Computed values

Calculations on a native carbon interstitial paired with a scandium dopant on a silicon site in 4H-silicon carbide (space group P6₃mc) (4H, k site of the Si sublattice, charge state 0 with S = 1/2, near-Cs symmetry) with r²SCAN on HSE06 geometries yield a spin population summed over all C atoms of 0.71 electrons, a spin population summed over all Sc atoms of 0.14 electrons and a spin population summed over all Si atoms of 0.15 electrons.